6-atom Fe cluster on TiN(111) terminated by a complete O layer at the positions of the next N layer, best structure from the search, no reaction with the substrate by RPBE (remark: the same calculation in r2SCAN+rVV10 missed its lab check; rests on an intact structure that is metastable against reacting with the surface; an idealized termination) -> fragmentation energy, N → 3 + 3 atoms, both fragments adsorbed 2.02 eV